{"formula": "hydroxyl-covered wurtzite-type ZnO(0001) bearing 5.6 bridge-bonded OH groups per square nanometer", "case": "surface Zn atom (bonded to 4 O; 1.1 Å below the adsorbate-free surface's top heavy atom) beside the adsorbed product of the step OH* + tBuOH → OtBu* + H2O, areal coverage of 0.92 per square nanometer", "xc": "r2SCAN on r2SCAN+rVV10 geometries", "remark": "the slab has an unscreened polarization field; the product may have lower forms", "initial-state Bader charge of Zn (no core hole) [e]": 1.32, "Bader charge on Zn in the core-hole state, including the charge of the hole [e]": 1.88}